First-principles data

1. orthorhombic Sr2CaMoO6 (Pmmn), (001) surface, outermost layer a half layer of O, subsurface 2 Sr, from the bulk band edges: HSE E_vac − E_VBM 6.7 eV